Calculated properties

rev-vdW-DF2//r2SCAN+rVV10 run on α-cristobalite SiO2(101) with 4.9 single Si-OH groups per nm², reaction O-La(C5H5)2* + O3 → O-La(C5H5)(C5H5O3)* (oxidant's insertion; following O-H* + LaCp3 → O-La(C5H5)2* + CpH; the grafted La is bonded to two O and two OH of the surface), lateral cell area of 1.63 nm² (remark: not checked against measurements; one determinant describes ozone poorly; other bonds change too) finished: activation barrier (from an intermediate) = 0.61 eV, transition-state energy (relative to the separated reactants) = -0.25 eV, reverse barrier (from an intermediate) = 0.58 eV
HSE06-D3(BJ)//r2SCAN+rVV10 run on otherwise clean AlN(10-10), reaction Al(CH3)2* → AlCH3* + CH3* (decomposition of an adsorbed fragment; the group's CH3 moves to a surface Al atom that is three or more bonds from its site, and its Al atom bonds to a surface N atom that is two bonds from its site) at two bonded surface atoms (Al-H and N-Al(CH3)2), 1.23 nm² cell (remark: r2SCAN+rVV10 missed its lab check on barriers) finished: activation barrier = 0.16 eV, reverse barrier = 0.47 eV
HSE06-D3(BJ)//r2SCAN+rVV10 run on H-passivated GaN(0001), except at the reaction site, reaction N2H4(g) + Cl* → N2H3* + HCl(g) (exchange with a surface group; the molecule's H atom bonds to the surface group's Cl atom, and the rest of the molecule stays on the surface) at a surface Ga atom, 3/4 ML H, with an H-terminated Ga neighbour, 1.05 nm² supercell (remark: not checked against measurements; the barrier may be largely the molecule's release from another site; the products lie above the transition state; the saddle covers only part of the step) finished: activation barrier (from the adsorbed state) = 0.33 eV, transition-state energy (relative to the separated reactants) = -1.82 eV, overall barrier (largest rise from any state to a later one, desorption included) = 2.36 eV
RPBE//r2SCAN+rVV10 run on clean TiO2-terminated (001) surface of tetragonal SrTiO3, etch step CHF3(g) → CHF2 (on 1 O and 1 Ti) + F (on 1 Ti) (CHF3 breaking its C-F bond), A = 1.21 nm² per surface cell (remark: not checked against measurements) finished: activation barrier (from the adsorbed state) = 1.51 eV, transition-state energy (relative to the separated reactants) = 1.61 eV, reverse barrier = 3.02 eV, overall barrier (largest rise from any state to a later one) = 1.61 eV
HSE06-D3(BJ)//r2SCAN+rVV10 run on hydroxylated (0001) slab of hexagonal La2O3 bearing 10.0 OH per square nanometer of surface, reaction O-H* + O-La(OH)2* → (O)2La(OH)* + H2O (condensation; following O-H* + LaCp3 → O-La(C5H5)2* + CpH and then O-La(C5H5)2* + H2O → O-La(C5H5)(OH)* + CpH and then O-La(C5H5)(OH)* + H2O → O-La(OH)2* + CpH; the grafted La is bonded to one O and two OH of the surface), lateral cell area of 1.20 nm² (remark: not checked against measurements) finished: activation barrier = 0.65 eV, reverse barrier (from the adsorbed products) = 0.00 eV, overall barrier (largest rise from any state to a later one, desorption included) = 1.61 eV
PBE0-D3(BJ) on r2SCAN+rVV10 geometries run on amorphous Hf2Si2O5N2 network, reaction Si-O + NH3 → Si-NH2 + H-O of one molecule with one Si-O bond, single bond site chosen for a low-lying transition state (Si–O, 1.61 Å), Si attacked with 3 O and 1 N bonded, O leaving with 1 Si and 1 Hf bonded at 166° to the bond (remark: barely checked against measurements; a learned potential made the glass; other bonds change too; probably about 0.2 eV too low, to judge by coupled cluster on molecules; the search is unsure in glasses with a metal; the highest of 2 saddles; includes the molecule's move from another atom, where it may react more easily; the attacked bond doesn't fully break; a higher saddle may lie on the way) finished: activation barrier (from the molecule's lowest state beside the bond) = 1.25 eV
RPBE//r2SCAN+rVV10 run on hydrogen-passivated silicon (111) surface, reaction GeH3SiH3(g) + H* → SiH3* + GeH4(g) (exchange with a surface group; the molecule's Si atom gives one of its own H atoms to the leaving group, and takes the surface's) at a surface Si atom, lateral cell size 1.15 nm² (remark: not checked against measurements) finished: activation barrier (from the adsorbed state) = 1.92 eV, transition-state energy (relative to the separated reactants) = 2.04 eV, reverse barrier (from the adsorbed products) = 1.88 eV, overall barrier (largest rise from any state to a later one, desorption included) = 2.04 eV
rev-vdW-DF2//r2SCAN+rVV10 run on F/Ge(100)-(2×1) with F-Ge-Ge-F dimers, etch step (*Ge)2GeF2 + HCl(g) → (*Ge)GeClF2 + *GeH (HCl breaking the Ge-Ge back bond; once the site has reacted with 1 F2), 1.28 nm² slab model (remark: r2SCAN+rVV10 missed its lab check on barriers) finished: activation barrier (from the adsorbed state) = 1.45 eV, transition-state energy (relative to the separated reactants) = 1.19 eV, reverse barrier = 1.24 eV, overall barrier (largest rise from any state to a later one) = 1.45 eV
HSE06-D3(BJ)//r2SCAN+rVV10 run on hydroxyl-terminated β-Ga2O3(010), 5.8 terminal OH and 5.8 bridging OH per nm², reaction O-GaMe2* + O → O-GaOMe* + Me (ligand's substitution by a radical; following O-H* + GaMe3 → O-GaMe2* + CH4; the grafted Ga is bonded to one O and one OH of the surface), lateral cell area of 1.37 nm² (remark: not checked against measurements; a lower path may exist) finished: activation barrier (from the adsorbed state) = 0.43 eV, transition-state energy (relative to the separated reactants) = 0.12 eV, reverse barrier (from the adsorbed products) = 1.75 eV
RPBE//r2SCAN+rVV10 run on (0001)-oriented beta-Si3N4 with surface concentrations of 6.0 NH2/nm2 and 6.0 NH/nm2, reaction N-Si(SiCl3)Cl2* + NH2 → N-Si(SiCl3)Cl(NH2)* + Cl (ligand's substitution by a radical; following N-H* + Si2Cl6 → N-Si(SiCl3)Cl2* + HCl; the grafted Si is bonded to one NH of the surface; SiCl3 = trichlorosilyl), lateral cell size 1.50 nm² (remark: not checked against measurements; a barrierless path may exist) finished: activation barrier (from the start of the path) = 0.55 eV, transition-state energy (relative to the separated reactants) = 0.62 eV
RPBE//r2SCAN+rVV10 run on dimerized Si0.5Ge0.5(100)-(2×1) with all dimer atoms singly capped by chlorine, etch step (*Si)2(*SiCl)GeCl + HCl(g) → (*Si)(*SiCl)GeCl2 + *SiH (HCl breaking the Ge-Si back bond), at the Ge atom initially bonded to one Cl (2.16 Å) and three Si (2.40, 2.41, 2.46 Å), 2.41 Å bond cleaved, 1.22 nm² surface cell (remark: r2SCAN+rVV10 missed its lab check on barriers; a lower path may exist; one random arrangement of the alloy) finished: activation barrier (from the adsorbed state) = 2.35 eV, transition-state energy (relative to the separated reactants) = 2.42 eV, reverse barrier = 1.40 eV, overall barrier (largest rise from any state to a later one) = 2.42 eV
RPBE//r2SCAN+rVV10 run on fivefold site on the (100) surface of ScF3, ligand transfer F* + GaCl3 → Cl* + GaFCl2, which hands Cl to a top Sc atom (originally bonded to 5 F), A = 1.62 nm² per surface cell (remark: r2SCAN+rVV10 missed its lab check on barriers; no saddle was found) finished: activation barrier (from the adsorbed state) = 1.11 eV
r2SCAN+rVV10 run on a-Si:H (10% H, H12Si108 cell), reaction Si-H + H2S → Si-SH + H2 of one molecule with one Si-H bond, one bond (d = 1.5 Å) picked for its low-lying product, attacked Si with 1 H and 3 Si neighbours, leaving H with 1 Si neighbours (remark: barely checked against measurements; a learned potential made the glass; other bonds change too; probably about 0.2 eV too low, to judge by coupled cluster on molecules; includes the molecule's move from another atom, where it may react more easily) finished: activation barrier (from the molecule's lowest state beside the bond) = 1.81 eV
HSE06-D3(BJ)//r2SCAN+rVV10 run on hydroxylated m-HfO2(-111) with 2.3 terminal and 2.3 bridging OH per nm², reaction O-H* + AsCl3 → O-AsCl2* + HCl (first ligand exchange), lateral cell size 1.31 nm² (remark: r2SCAN+rVV10 missed its lab check on barriers; the reference surface relaxed to a lower form; the surface rearranged as it relaxed) finished: activation barrier (from the adsorbed state) = 0.51 eV, transition-state energy (relative to the separated reactants) = -1.08 eV, reverse barrier (from the adsorbed products) = 0.24 eV, overall barrier (largest rise from any state to a later one, desorption included) = 0.71 eV
RPBE//r2SCAN+rVV10 run on uncovered Ag(111) surface, reaction MoO2Cl2 → MoO2Cl* + Cl* (dissociative adsorption), lateral cell area of 1.15 nm² (remark: r2SCAN+rVV10 missed its lab check on barriers; the saddle may be that of another motion) finished: activation barrier (largest rise from a minimum to a saddle) = 0.19 eV, reverse barrier (largest rise from a minimum to a saddle) = 0.09 eV
rev-vdW-DF2//r2SCAN+rVV10 run on hydroxylated α-Al2O3(0001) (15.3 bridging OH nm⁻²), reaction O-Al(OMe)2* + H2O → O-Al(OH)(OMe)* + MeOH (co-reactant's ligand exchange; following O-H* + Al(OMe)3 → O-Al(OMe)2* + MeOH; the grafted Al is bonded to one O and two OH of the surface), lateral cell size 1.37 nm² (remark: r2SCAN+rVV10 missed its lab check on barriers) finished: activation barrier (from the adsorbed state) = 0.37 eV, transition-state energy (relative to the separated reactants) = -0.31 eV, reverse barrier (from the adsorbed products) = 0.06 eV, overall barrier (largest rise from any state to a later one, desorption included) = 0.75 eV
HSE06-D3(BJ)//r2SCAN+rVV10 with a CCSD(T) cluster correction run on hydrogen-terminated 4H-SiC(11-20) surface, reaction AlCH3(g) + H* → AlH(CH3)* (insertion in a surface bond) at a surface Si atom, lateral cell size 1.07 nm² (remark: not checked against measurements) finished: activation barrier (from the adsorbed state) = 1.25 eV, transition-state energy (relative to the separated reactants) = 0.72 eV, reverse barrier = 1.90 eV, overall barrier (largest rise from any state to a later one) = 1.25 eV
PBE0-D3(BJ) on r2SCAN+rVV10 geometries run on amorphous Al2SiO5 network, reaction Si-O + H2 → Si-H + H-O of one molecule with one Si-O bond, for the bond with the lowest-lying transition state identified (remark: barely checked against measurements; a learned potential made the glass; probably about 0.2 eV too low, to judge by coupled cluster on molecules; the search is unsure in glasses with a metal; the attacked bond doesn't fully break) finished: activation barrier (from the molecule's lowest state beside the bond) = 1.37 eV
r2SCAN+rVV10 run on MgO (100) surface, no adsorbates, ligand transfer O* + MoF6 → O-MoF5* + F*, which hands F to a top Mg atom (originally bonded to 5 O), A = 1.41 nm² per surface cell (remark: not checked against measurements; a higher saddle may lie on the way; a lower path may exist; the path was followed in a higher electronic state) finished: activation barrier (from the adsorbed state) = 1.62 eV, transition-state energy (relative to the separated reactants) = -0.77 eV
rev-vdW-DF2//r2SCAN+rVV10 run on H-passivated InN(0001), except at the reaction site, reaction NH2* + H* → NH3(g) (recombinative desorption) at two neighbouring top atoms (In-NH2 and In-H), three-quarters of the surface atoms H-terminated, A = 1.30 nm² per cell (remark: r2SCAN+rVV10 missed its lab check on barriers; the surface rearranged as it relaxed) finished: activation barrier = 1.13 eV
RPBE//r2SCAN+rVV10 run on fivefold site on the (01-12) surface of GaF3, ligand transfer F* + HBr → Br* + HF, which hands Br to a top Ga atom (originally bonded to 5 F), A = 2.01 nm² per surface cell (remark: r2SCAN+rVV10 missed its lab check on barriers; a higher saddle may lie on the way; a lower path may exist; the saddle covers only a later part of the step) finished: activation barrier (from the start of the path) = 0.66 eV, transition-state energy (relative to the separated reactants) = 0.30 eV, overall barrier (largest rise from any state to a later one, desorption included) = 0.67 eV
RPBE//r2SCAN+rVV10 run on monoclinic ZrO2(-111), hydroxylated with 2.3 nm⁻² terminal OH, 2.3 nm⁻² bridging OH and 2.3 nm⁻² H2O, reaction O-H* + SiH2(NEt2)2 → O-SiH2(NEt2)* + HNEt2 (first ligand exchange), lateral cell area of 1.33 nm² (remark: r2SCAN+rVV10 missed its lab check on barriers; a higher saddle may lie on the way; the saddle covers only part of the step) finished: activation barrier (largest rise from a minimum to a saddle) = 0.20 eV, transition-state energy (relative to the separated reactants) = 0.73 eV, reverse barrier (from the adsorbed products) = 0.63 eV, overall barrier (largest rise from any state to a later one, desorption included) = 1.48 eV
HSE06-D3(BJ)//r2SCAN+rVV10 run on GaP (110) surface, no adsorbates, etch step (*P)2(*PBr)GaBr → the surface without it + GaBr(g) (GaBr leaving; once the site has reacted with 1 Br2), A = 1.25 nm² per surface cell (remark: not checked against measurements; a spin crossing wasn't calculated; a structure isn't fully relaxed; it's only for a move to another site; its electronic state is in doubt; the saddle may be that of another motion) finished: activation barrier = 3.24 eV, reverse barrier (from the adsorbed products) = 1.29 eV
RPBE//r2SCAN+rVV10 run on clean GaAs (110), reaction H2Se(g) → SeH* + H* (dissociative adsorption; SeH goes to the Ga atom and H to the As atom) at two bonded surface atoms (bare Ga and bare As), lateral cell area of 1.35 nm² (remark: r2SCAN+rVV10 missed its lab check on barriers) finished: activation barrier (from the adsorbed state) = 0.73 eV, transition-state energy (relative to the separated reactants) = 0.49 eV, reverse barrier = 0.96 eV